First-principles data

Within TASK, monoclinic InAlTe3 [Cc] is found to have a m_e* of 0.30 mₑ.
A 2D slab of InSiS3 was studied in GGA-PBEsol, where its m_e* equals 0.27 mₑ.